Simulation summary

Crystal & Symmetry & System & Method & Remark & Result \\
\hline
Zn2Mg5O7 & Immm, orthorhombic & - & mBEEF & doubtful: it includes the strain energy of another functional's geometry & heat of formation -2.6 eV atom⁻¹ \\
NiAs-type titanium monosulfide & - & (11-20) surface plane, 4.8 Å slab & PBEsol & - & electronic DOS in a window of about ±0.2 eV centered on the Fermi energy 0.904 states/eV per atom \\
Co2RhLa6 & P-31m, trigonal & - & HSE06 & - & electronic DOS in a window of about ±0.4 eV centered on the Fermi energy 0.706 states/eV per atom \\
Ru6ZrHf5 & Cmmm, orthorhombic & (010) surface plane, 20.5 Å slab & r2SCAN & - & calculated Eg 0.0 eV \\